Simulation summary

r²SCAN predicts that CeHf7O16 (P1) has a V/N of 11.5 Å3/atom.